AlPd5 (Cmmm, #65) was studied in PET-OMat-S (machine-learned potential), where its volume equals 15.0 Å³ per atom.
thortveitite-type scandium pyrogermanate was studied in BEEF-vdW, where its calculated smallest direct gap equals 4.316 eV.
Within PET-OMat-S (machine-learned potential), Ni8N (P42/mnm, #136) is found to have a formation energy of 0.09 eV per atom.
lithium aluminum oxide (Aem2, #39) was studied in RPA@r2SCAN, where its formation energy equals -2.92 eV per atom. Experimentally, LiAlO2 (phase not stated) has a formation enthalpy of -1188.7 kJ/mol (298 K).